| Crystal | Symmetry | Case | Functional | Remark | Result |
|---|---|---|---|---|---|
| C2H12Ga2N2 | No. 14 | external pressure of 1.5 GPa | r²SCAN+D4 | doubtful | effective mass of electrons 1.48 m0 |
| BeNi2Si | No. 123 | - | HSE06 hybrid DFT | - | bulk modulus B0 201 GPa |
| Mo2CrTiN4 | No. 164 | - | optB88-vdW | - | electronic DOS in a window of about ±0.2 eV centered on the Fermi energy 0.470 states/eV per atom |
| Zr2Pt2Te3Se5 | No. 6 | -0.8% uniaxial deformation along [010] | BEEF-vdW | - | average volume per atom 28.0 Å³ per atom |